* N_O in amorphous In-Ga-Zn-O (In:Ga:Zn = 1:2:1), O site, pre-defect bonds to Ga of 1.82/1.85/2.09 Å, E_F = E_C, vs. ½N2 and ½O2: HISS (remark: a learned potential made the glass; not checked against measurements, and a related check on crystals missed; one site in one model; includes a lasting rearrangement of the glass) E_form, charge state +1 5.16 eV
* adsorbed GeCl4 on clean NiAl(110), coverage 1.08 per nm², reacted: split into GeCl3 (on Al and Ni) and Cl (on Al and Ni), 1 Ge-Cl bond opened: r2SCAN+rVV10 (remark: this method missed its lab check; other products may be lower) ΔE_ads, reactive, from the gas phase (exothermic < 0) -2.49 eV
* gas-phase reaction WF6 + B(OH)(OSiH3)2 → W(OB(OSiH3)2)F5 + HF, second reactant: a molecular model of boron's hydroxyl; surface modeled: silica: ωB97M-V//ωB97X-D3(BJ) (remark: not checked against measurements) ΔH_rxn at 298 K 12.7 kJ mol⁻¹, ΔG_r at 1 bar and 100 °C 13.7 kJ mol⁻¹, ΔG_r at 1 bar and 200 °C 15.0 kJ mol⁻¹, ΔG_r at 1 bar and 300 °C 16.4 kJ mol⁻¹, ΔG_r at 1 bar and 400 °C 17.8 kJ mol⁻¹
* YAG (Al5Y3O12) (Ia-3d), W_Al defect, Wyckoff 16a site, 6-fold coordinated by O, mean neighbour distance 1.92 Å: HSE (remark: spin-orbit coupling matters here, and is left out; less sure for a partly filled d or f shell; the host's gap may be too narrow) (+3/+2) charge transition level above the VBM 2.48 eV, (+3/+2) charge transition level below the CBM 3.81 eV, (+2/+1) charge transition level above the VBM 3.40 eV, (+2/+1) charge transition level below the CBM 2.90 eV, (+1/0) charge transition level above the VBM 4.36 eV, (+1/0) charge transition level below the CBM 1.94 eV
* monoclinic ZnGaInO4 (P2/m), Si_Ga-N_O associate, row-type Ga/Zn arrangement, net charge: +2, defect symmetry: C1: PBEsol at r2SCAN's lattice ⟨d(Si–O)⟩ over 2 O neighbors of the defect Si 1.666 Å, N-O bond distance at the defect site 1.573 Å
* single Mg atom on a pristine 2D InSe sheet, one monolayer thick and freestanding, adsorbed state, 64-atom supercell of the sheet: HSE06+rVV10 on r2SCAN+rVV10 geometries top filled electronic level, measured from the vacuum level on the side where the atom sits -4.48 eV, LUMO energy relative to the vacuum level on the atom's side -3.74 eV
* the reaction HCO* → CO* + H* on Si-terminated TaSi2(10-12): r2SCAN+rVV10//rev-vdW-DF2 (remark: the same calculation in rev-vdW-DF2 missed its lab check; the surface itself rearranges) transition-state energy relative to the adsorbed reactant 0.92 eV
* step H2* + O* → OH* + H* on Mo(110) with a preadsorbed O coverage of 8.0 nm⁻², slab cell with a surface area of 1.12 nm²: harmonic transition-state theory on rev-vdW-DF2 (remark: this method missed its lab check on clean surfaces' barriers; the layer rearranges into a higher form than its reference, and a lower one may exist) log10 k_fwd (s⁻¹ per site, unit coverages) at 200 °C 2.0, log10 k_fwd (s⁻¹ per site, unit coverages) at 300 °C 3.4, log10 k_fwd (s⁻¹ per site, unit coverages) at 400 °C 4.4, log10 of the site-normalized backward rate constant in s⁻¹ at unit coverages, 300 °C 4.7